Computed values

crystal  space group  system  method  remark  average nearest-neighbor outward relaxation at the defect site [angstrom]  largest host-atom relaxation distance [angstrom]
orthorhombic W2MoSi6  Fmmm, no. 69  neutral vacant W site, periodic cell with 27 atoms  DFT (PBEsol)  -  -0.029  0.045
trigonal PtSeTe  P3m1, no. 156  neutral antisite Se on the Pt sublattice, periodic cell with 27 atoms  DFT (PBE)  -  0.171  0.228
rhombohedral ordered CdSe0.5Te0.5  R3m, no. 160  neutral vacant Cd site (next to 1 Se and 3 Te), periodic cell with 28 atoms  DFT (r2SCAN)  -  -0.303  0.349
fcc platinum  -  neutral Pt vacancy, periodic cell with 27 atoms  DFT (r2SCAN)  -  -0.066  0.066
CuPt-ordered InAs0.5Sb0.5  R3m, no. 160  neutral antisite As on the Sb sublattice, periodic cell with 28 atoms  DFT (PBEsol)  -  -0.135  0.137
trigonal ordered Cd0.5Hg0.5Te  P3m1, no. 156  neutral antisite Hg on the Cd sublattice, periodic cell with 36 atoms  DFT (r2SCAN)  -  0.006  0.006
cubic Co3NiSi8  Pm-3m, no. 221  neutral vacant Co site, periodic cell with 24 atoms  DFT (r2SCAN)  -  -0.020  0.021
cubic palladium ditelluride  Pa-3, no. 205  neutral vacant Pd site, periodic cell with 24 atoms  DFT (PBEsol)  -  -0.053  0.062
orthorhombic ordered Ta0.5Nb0.5N  Pmm2, no. 25  neutral vacant Nb site, periodic cell with 32 atoms  DFT (PBE)  -  0.105  0.136
trigonal Ga3N2P  P3m1, no. 156  neutral vacant N site (site 1 of 4), periodic cell with 36 atoms  DFT (PBEsol)  -  -0.173  0.954
trigonal MgCd3Zn4O8  P3m1, no. 156  neutral antisite Mg on the Zn sublattice (site 2 of 2), periodic cell with 32 atoms  DFT (PBEsol)  -  -0.002  0.016
orthorhombic Y3Sc5N8  Pmm2, no. 25  neutral antisite Sc on the Y sublattice (site 1 of 2), periodic cell with 32 atoms  DFT (PBEsol)  -  -0.065  0.070
orthorhombic ordered Mg0.5Zn0.5O  Cmmm, no. 65  neutral vacant Mg site, periodic cell with 32 atoms  DFT (PBE)  -  0.234  0.301
tetragonal BaAl4  I4/mmm, no. 139  neutral vacant Ba site, biaxially strained by +1.5% in the (001) plane, cell of 25 atoms  DFT-LDA  -  -0.023  0.036
trigonal ordered Sn0.2Si0.8C  P3m1, no. 156  neutral vacant Si site (site 1 of 4), periodic cell with 30 atoms  DFT (PBEsol)  -  0.344  0.403
cubic Laves phase Au2Na  -  neutral vacant Na site, periodic cell with 24 atoms  DFT (r2SCAN)  -  -0.035  0.207
trigonal WMoSe2Te2  P3m1, no. 156  neutral antisite Mo on the W sublattice, biaxially strained by +2.25% in the (0001) plane, cell of 24 atoms  rev-vdW-DF2  -  -0.001  0.008
GeSi14C  P3m1  neutral Si vacancy (site 3 of 14), 48-atom cell  DFT (PBEsol)  -  -0.408  0.652
Ga5Al3Se6S2  P3m1  neutral Al vacancy (site 2 of 3), 48-atom cell  PBE+D3(BJ)  -  -0.673  1.257
orthorhombic NbTi3Si4  Pmmm, no. 47  neutral antisite Ti on the Nb sublattice, +1% biaxial epitaxial strain on (001) (ordered-phase indexing), 32-atom simulation cell  DFT (PBEsol)  -  -0.025  0.050
BiF5  I4/m  neutral F vacancy (1-fold site), 24-atom cell  PBE+D3(BJ)  -  0.428  0.467
InGa2N3  P3m1  neutral Ga vacancy (site 1 of 4), 36-atom cell  DFT (PBE)  -  0.330  0.362
rhombohedral Ga7P4As3  R3, no. 146  neutral vacant Ga site (site 3 of 3), periodic cell with 42 atoms  DFT (PBEsol)  -  -0.209  0.215
rhombohedral Li2TaSbO6  R-3, no. 148  neutral vacant Li site, periodic cell with 40 atoms  DFT (PBE)  doubtful: the cells may differ in a second way, such as a distortion that only some of them made, so their differences needn't come from the stated change  0.108  0.701
tetragonal strontium titanium trioxide  -  neutral vacant Ti site, periodic cell with 40 atoms  DFT (PBEsol)  -  0.092  0.164
Y2TaNbO8  C2  neutral Nb-on-Y antisite (site 1 of 2), 24-atom cell  DFT (PBEsol)  -  -0.099  0.136
orthorhombic CoNi3Si8  Cmmm, no. 65  neutral vacant Ni site (site 2 of 2), periodic cell with 24 atoms  DFT (PBEsol)  -  -0.070  0.161
SrAl2Si2  P-3m1  neutral Sr vacancy, 30-atom cell  DFT (r2SCAN)  -  -0.025  0.036
trigonal ordered Mg0.25Zn0.75O  P3m1, no. 156  neutral vacant O site (site 2 of 4), periodic cell with 32 atoms  DFT (PBEsol)  -  -0.102  0.156
SrInSn  P63/mmc  neutral Sr vacancy (next to 6 Sn), 36-atom cell  DFT (r2SCAN)  -  -0.034  0.109
monoclinic Mo4S3Se3Te2  Pm, no. 6  neutral vacant Te site (site 2 of 2), periodic cell with 24 atoms  PBE+D3(BJ)  -  -0.070  0.129
orthorhombic TaW3Se8  Pmm2, no. 25  neutral vacant Se site (site 4 of 4), periodic cell with 24 atoms  PBE+D3(BJ)  -  -0.070  0.094